When MgCoSn (space group P4/nmm, No. 129) is calculated with DFT (PBEsol), the V/N is 17.7 Å³/atom. We ran BEEF-vdW on KHSe (space group P21/m) (remark: doubtful: it relaxed to a cell whose proportions differ from the given one's by over 8%) and found that its transverse elastic wave velocity in the polycrystal is 1.588 km s⁻¹ and its elastic Debye temperature θ_D is 173.8 K. We ran r2SCAN+D3(BJ) on NbW2S5Te (space group Cm) (-1.5% biaxial strain in the (010) plane) and found that its density of states N(E) averaged over approximately E_F ± 0.2 eV is 0.338 states/eV per atom, its strain energy is 3.949 meV per atom and its mean in-plane stress σ_∥ (positive = tensile) is -2.052 GPa. We ran r2SCAN+D3(BJ) on 1T-Gd2CCl2 and found that its conduction-band effective mass is 0.34 mₑ. We ran DFT (PBEsol) on CaAsP2 (space group P-1, No. 2) (remark: doubtful: it relaxed to a cell whose proportions differ from the given one's by over 8%) and found that its ΔE_f is -0.59 eV/atom. We ran r2SCAN+SOC on Sn3ZnTe4 (space group R-3m, No. 166) (remark: doubtful: it includes the strain energy of another functional's geometry) and found that its ΔE_f is -0.22 eV/atom. We ran PET-OMat-S (machine-learned potential) on MgHfZn (space group P4/nmm, No. 129) and found that its incompressibility is 67 GPa. We ran HSE06 hybrid DFT on NbVRu3Pb2 (space group R3m) and found that its calculated lowest direct bandgap is 1.043 eV. When Pb3O4 (space group Pbam, No. 55) (+1% uniaxial strain along [100]) is calculated with r2SCAN meta-GGA, the hole eff. mass (directional harmonic avg.) is 0.584 mₑ, the strain energy is 0.257 meV per atom and the longitudinal stress in uniaxial tension (+) or compression (−) is 0.467 GPa. When ordered InTe0.5S0.5 (space group Ima2, No. 46) (+2.4% biaxial strain in the (001) plane) is calculated with DFT (PBEsol), the V/N is 28.6 Å³/atom. When Cs2AuBi (space group Cmcm, No. 63) is calculated with DFT (PBEsol), the incompressibility is 12 GPa. We ran DFT-LDA on 2H-SnS2 (space group P-3m1) and found that its lowest optical phonon frequency at Γ (imaginary shown as negative) is 202.7 1/cm.